DFT results

[PET-OMat-S (machine-learned potential)] Zr4Ir2Co (space group R-3m): formation energy = -0.62 eV per atom
[WC] LiMgPdSn (space group P4222, no. 93) (remark: doubtful: it includes the strain energy of another functional's geometry): formation energy = -0.54 eV per atom
[DFT (PBEsol)] Sr2FeMoO6 (SFMO) (space group P4/mmm, no. 123): formation energy = -2.34 eV per atom
[DFT-LDA] WSSe (space group P3m1) (remark: doubtful: it includes the strain energy of another functional's geometry): formation energy = -0.79 eV per atom
[r²SCAN+rVV10] Pb3SeTe2 (space group P-3m1, no. 164): formation energy = -0.55 eV per atom
[DFT (PBEsol)] Sn3GeSi2 (space group C2221, no. 20) (remark: doubtful: it relaxed to a cell whose proportions differ from the given one's by over 8%): formation energy = 0.11 eV per atom
[DFT (r2SCAN)] AuCd2AlTe4 (space group I-42m, no. 121): formation energy = -0.46 eV per atom
[optB88-vdW] Y2LuHf3Ir6 (space group Immm, no. 71) (remark: doubtful: it includes the strain energy of another functional's geometry): formation energy = -0.92 eV per atom